PW91 gives Ti3F6Br4Cl2 (C2/m, #12) (remark: doubtful: it includes the strain energy of another functional's geometry) a TiF2Cl2–TiF2Br2 mixing energy (Cmmm endmembers as reference) of -0.016 meV atom⁻¹.